First-principles data

[GGA-PBE] CoPtAl2 in P4/mmm, +1% biaxial strain in the (001) plane: density of states N(E) averaged over approximately EF ± 0.2 eV = 0.332 states/eV per atom, average Fermi velocity = 6.753 10⁵ m/s, spin polarisation in the vicinity of the Fermi level = 28.01 %, largest single-site spin moment (m_max) = 0.773 Bohr magnetons, E_strained − E_unstrained = 1.409 meV atom⁻¹, mean in-plane normal stress in the tension-positive convention = 1.948 GPa
[MACE-MPA-0 (machine-learned potential)] Nb6AlSiC4 in P-6m2, no. 187: G_VRH = 106.9 GPa, VRH Young's modulus = 276.1 GPa, stiffness matrix element C11 = 356.9 GPa, stiffness matrix element C12 = 149.6 GPa, stiffness matrix element C13 = 165.8 GPa, stiffness matrix element C33 = 306.2 GPa
[GGA-PBEsol] InAl5N3P3 in P3m1, no. 156: atomic volume = 15.6 Å3/atom
[PET-MAD-S 1.6 (machine-learned potential)] Ti4AlC2Sb in P-6m2, no. 187 (remark: without LO-TO splitting): maximum zone-center phonon frequency (no LO-TO splitting) = 604 cm⁻¹
[r²SCAN] MgSc2SnO6 in Imm2: harmonic average of the effective mass of holes over crystal directions = 1.294 mₑ
[r²SCAN] MgHg2Te3 in I-4m2, -1.6% uniaxial strain along [110]: E_strained − E_unstrained = 0.625 meV atom⁻¹, tension-positive uniaxial stress = -0.350 GPa
[GGA-PBE] MoSe2, freestanding sheet, biaxially strained in plane by -0.5%: average nearest-neighbor distance = 2.537 Å, distance between the outermost atomic planes = 3.350 Å, shortest bond length from Se to its first coordination sphere = 2.537 Å, longest Se–X distance (X = first-shell neighbor) = 2.537 Å
[GGA-PBE] tetragonal K2SnCl6, uniaxial [001] strain of -1.5%: theoretical minimum vertical band gap = 2.661 eV
[GGA-PBE] Mg4ZrSiO8 in C2/m, no. 12 (remark: without LO-TO splitting): maximum zone-center phonon frequency (no LO-TO splitting) = 704 cm⁻¹
[GGA-PBE] Ti3IrSi4 in Pm, no. 6, (001)-plane biaxial strain: +0.5%: density of states N(E) averaged over approximately EF ± 0.2 eV = 0.550 states/eV per atom, E_strained − E_unstrained = 0.510 meV atom⁻¹, mean in-plane normal stress in the tension-positive convention = 1.135 GPa
[GW (G₀W₀@PBE)] Cu2O in R-3m: theoretical minimum vertical band gap = 2.160 eV [measured: Cu2O (cuprite, Pn-3m): band gap = 2.2 eV]
[r²SCAN+D3(BJ)] Pt4S3Se5 in P3m1, no. 156, (0001)-plane biaxial strain: -1.2%: atomic volume = 20.2 Å3/atom
[RPBE] InGaPAs in P3m1, no. 156: theoretical Eg = 0.00 eV
[r²SCAN] Sn3GeS8, sheet, +3% uniaxial strain along a shortest lattice vector, other dimensions held: E_vac − E_CBM = 5.61 eV
[GGA-PBE] Sc2ZnSi in P4/mmm, no. 123: density of states N(E) averaged over approximately EF ± 0.2 eV = 0.735 states/eV per atom, average Fermi velocity = 2.860 10⁵ m/s
[r²SCAN] Ti2NbVSi4 in Pmmm, no. 47: mass density = 5.083 g/cc, average nearest-neighbor distance = 2.544 Å, lattice constant a = 3.517 Å, cell parameter along the b axis = 4.376 Å, c = 7.472 Å, mean distance d_avg of the 12 nearest atoms from the Nb site = 2.777 Å
[PET-MAD-S 1.6 (machine-learned potential)] bcc Rb: stiffness matrix element C11 = 2.56 GPa, stiffness matrix element C12 = 2.59 GPa, stiffness matrix element C44 = 1.90 GPa [measured: C11 = 2.96 GPa (cubic, single crystal, 170 K), C12 = 2.44 GPa (bcc), C44 = 1.71 GPa (cubic, single crystal, 170 K)]
[GGA-PBEsol] InGaP2 in P-4m2, no. 115, with the lattice vectors of InGaAs2: wavenumber of the lowest-lying optical phonon at the Brillouin zone centre (negative if imaginary) = 84.73 cm⁻¹
[SevenNet-l3i5 (machine-learned potential)] In3AlP2Sb2 in R3m, no. 160: atomic volume = 29.6 Å3/atom
[GGA-PBEsol] Cu2ZnSnSe4 in I-4, no. 82, with the lattice vectors of Cu2ZnSnS4: average nearest-neighbor distance = 2.298 Å, mean distance d_avg of the 4 nearest atoms from the Se site = 2.332 Å
[HSE06@PBE] BaSrHf2O6 in P4/mmm, no. 123, (110)-plane biaxial strain: -1.5%: theoretical Eg = 5.37 eV
[GGA-PBEsol] LiAu2 in P6/mmm, no. 191: mass density = 13.08 g/cc, lattice constant a = 4.648 Å, c = 2.720 Å
[GGA-PBEsol] RuCoSnAl in P4mm, no. 99, (001)-plane biaxial strain: -1%: density of states N(E) averaged over approximately EF ± 0.2 eV = 0.420 states/eV per atom, spin polarisation in the vicinity of the Fermi level = -5.78 %, largest single-site spin moment (m_max) = 0.311 Bohr magnetons, E_strained − E_unstrained = 3.010 meV atom⁻¹, mean in-plane normal stress in the tension-positive convention = -3.490 GPa
[HSE03] GeSb2STe3, freestanding sheet, uniaxial strain εyy = +1.5%, y in-plane and ⊥ shortest lattice vector (remark: doubtful): E_vac − E_CBM = 4.71 eV